DFT results

[PBEsol on HSE06 geometries] wurtzite GaN (P63mc), Ge on N's site, charge +2, spin 3/2, about C3v symmetry, nucleus: Ga with 3 N at 1.90 Å and 1 Ge at 2.41 Å, 2.41 Å from the atom with the most spin: ⁶⁹Ga nuclear quadrupole coupling eQV_zz/h = 52.0 MHz, site spin magnetisation (Voronoi-cell integration) = 0.110 electrons